According to DFT-r2SCAN, Ta2Fe2MoNi [C2/m] has a mean distance from Fe to its 6 nearest neighbours of 2.440 Å and a mean distance from Mo to its 6 nearest neighbours of 2.442 Å.